DFT results

When TaW2Si4N9 [P3m1] is calculated with r2SCAN, the daylight transmittance at a film thickness of 200 nm is 18 %, the localised surface plasmon Q factor (−ε$_1$/ε$_2$) for 555 nm light is 0.00, the reflectance R at λ = 555 nm is 27 % and the reflectance difference between polarizations at 555 nm is 2 points.